{"compound": "iridium (111) held at 250 °C under a pressure of 100 Pa", "method": "VASP (RPBE)", "energy of the most favorable exchange with the second layer [eV]": 0.00, "O + H reaction barrier [eV]": 1.23, "OH + H reaction barrier [eV]": 0.87, "decimal logarithm of the time required for cleaning, in s": -1.21}
{"compound": "Os₃Pd/Os(0001) (ε = −1.5%, T = 25 °C, p = 1 Pa)", "method": "VASP (RPBE)", "energy of the most favorable exchange with the second layer [eV]": 1.12, "O + H reaction barrier [eV]": 1.45, "OH + H reaction barrier [eV]": 1.03}
{"compound": "Os₃Au/Os(0001) (ε = −1.5%, T = 25 °C, p = 10000 Pa)", "method": "RPBE", "energy of the most favorable exchange with the second layer [eV]": 2.37, "O + H reaction barrier [eV]": 1.65, "OH + H reaction barrier [eV]": 0.93}
{"compound": "Pt₃Cu/Pd(111) surface at 10000 Pa and 250 °C", "method": "Our DFT code (PBE)", "energy of the most favorable exchange with the second layer [eV]": -0.41, "OH + H reaction barrier [eV]": 0.61, "decimal logarithm of the time required for cleaning, in s": -0.61}
{"compound": "Pt/Ir(111) surface (T = 300 °C, p = 100 Pa)", "method": "Our DFT code (PBE)", "energy of the most favorable exchange with the second layer [eV]": 0.48, "O + H reaction barrier [eV]": 0.85, "OH + H reaction barrier [eV]": 0.25, "decimal logarithm of the time required for cleaning, in s": -4.10}
{"compound": "Pt/Re/Ru(0001), 200 °C", "method": "VASP (RPBE)", "energy of the most favorable exchange with the second layer [eV]": 1.10, "M-CO stretch of top-site CO [1/cm]": 439, "C–O stretching wavenumber of CO adsorbed at a top site [1/cm]": 2069, "desorption temperature (T_d) [K]": 253, "CO* coverage [ML]": 0.002}
{"compound": "Pd(111) with a surface layer of Ag₃Pd (T = 150 °C, strain = +2%)", "method": "VASP (RPBE)", "energy of the most favorable exchange with the second layer [eV]": 0.09, "adsorption energy of CO [eV]": -1.27, "M-CO stretch of top-site CO [1/cm]": 438, "C–O stretching wavenumber of CO adsorbed at a top site [1/cm]": 2040}
{"compound": "Rh3Pt/Ru(0001) at −2% strain, 320 °C, 10000 Pa", "method": "RPBE", "energy of the most favorable exchange with the second layer [eV]": 0.45, "O + H reaction barrier [eV]": 1.05, "OH + H reaction barrier [eV]": 0.67}